Computed values

At the MACE-MPA-0 (machine-learned potential) level, Ba3NbO5 (barium niobium oxide) (Immm) shows a modulus of rigidity (Hill average) of 24.24 GPa, a Hill Young's modulus EH of 63.65 GPa, a Poisson's ratio from the Hill-averaged bulk and shear moduli of 0.313, a speed of sound (longitudinal, polycrystalline) of 3.903 km s⁻¹, a transverse elastic wave velocity in the polycrystal of 2.036 km s⁻¹ and a θD from elastic constants of 256.6 K.

At the SevenNet-0 (machine-learned potential) level, the Fe-Pd-Pt-Ni compound Fe8Pd3Pt2Ni3 (Amm2) shows an average volume per atom of 12.9 Å3/atom.

At the r2SCAN level, CoPdSe3 (cobalt palladium selenide) (R3c) shows a mass per unit volume of 7.225 g/cm^3, a mean nearest-neighbour (NN) spacing of 2.412 Å, a cell length a of 6.253 Å, a lattice parameter c of 16.38 Å and an avg. NN distance at the Se site (4 neighbors) of 2.474 Å.

At the r2SCAN level, LaCoIn4 (Cmcm) shows an average volume per atom of 22.9 Å3/atom.